When the first transition state in the aqueous oxidation of the Si-Si bond of SiH2(OH)-SiH3 (a cluster model of silicon) by H2O2 with HCl (3 further explicit waters, etchant at 1 mol/L, its parts already together, multistep oxidation; at this point: Si-O forms and H transfer) is calculated with B3LYP-D4/C-PCM, the Si–Si distance to the leaving group is 2.353 Å, the absolute value of the imaginary frequency is 460 cm⁻¹, the Si-O distance (forming bond) is 2.614 Å and the attack angle relative to the bond to the leaving group is 82 °.
When the third transition state in the aqueous cleavage of the Si-Si bond of SiF3-SiH2SiH3 (a cluster model of silicon) by F⁻ (3 further explicit waters, etchant at 1 mol/L, associative path; at this point: Si-Si breaks) is calculated with B3LYP-D4/C-PCM, the Si–Si distance to the leaving group is 3.460 Å and the absolute value of the imaginary frequency is 60 cm⁻¹.
We ran B3LYP-D4/C-PCM on the intermediate in the aqueous oxidation of the Si-Si bond of Si(OH)3-Si(SiH3)(GeH3)2 (a cluster model of SiGe) by HO2⁻ (3 further explicit waters, etchant at 1 mol/L, multistep oxidation; at this point: adduct) and found that its Si–Si distance to the leaving group is 2.382 Å.
We ran B3LYP-D4/C-PCM on the second intermediate in the aqueous cleavage of the Si-Si bond of SiHF-Si on an edge of a ten-atom cage cut from silicon and capped with H, as on a (100) face (a cluster model of silicon) by water (helped by H3PO4) (3 further explicit waters, etchant at 1 mol/L, associative path; at this point: with the bond broken and a new group on the center) and found that its Si–Si distance to the leaving group is 4.248 Å, its length of the new Si-O bond is 1.647 Å and its angle between the newly bound group and the leaving group at the reaction center is 39 °.
When the first transition state in the aqueous oxidation of the Si-Si bond of Si(OH)3-SiH2PH2 (a cluster model of phosphorus-doped silicon) by H2O2 (3 further explicit waters, etchant at 1 mol/L, multistep oxidation; at this point: Si-O forms and H transfer) is calculated with B3LYP-D4/C-PCM, the Si–Si distance to the leaving group is 2.350 Å, the absolute value of the imaginary frequency is 380 cm⁻¹, the Si-O distance (forming bond) is 1.968 Å and the attack angle relative to the bond to the leaving group is 88 °.
When the first transition state in the aqueous cleavage of the Si-Si bond of SiH2F-SiH3 (a cluster model of silicon) by HF2⁻ with NH4⁺ (3 further explicit waters, etchant at 1 mol/L, its parts already together, associative path; at this point: Si-F forms and 2 H transfers) is calculated with B3LYP-D4/C-PCM, the Si–Si distance to the leaving group is 2.342 Å, the absolute value of the imaginary frequency is 108 cm⁻¹, the Si-F distance (forming bond) is 2.405 Å and the attack angle relative to the bond to the leaving group is 77 °.
When the second transition state in the aqueous cleavage of the Si-Si bond of SiH(OSiH3)2-SiH3 (a cluster model of silicon's native oxide) by water (helped by NH3) (3 further explicit waters, etchant at 1 mol/L, associative path; at this point: Si-Si breaks) is calculated with B3LYP-D4/C-PCM, the Si–Si distance to the leaving group is 2.988 Å and the absolute value of the imaginary frequency is 127 cm⁻¹.
We ran B3LYP-D4/C-PCM on the intermediate in the aqueous cleavage of the Si-Si bond of Si(OH)-Si at a corner of a ten-atom cage cut from silicon and capped with H, as on a (111) face (a cluster model of silicon) by OH⁻ (3 further explicit waters, etchant at 1 mol/L, associative path; at this point: adduct) and found that its Si–Si distance to the leaving group is 2.886 Å.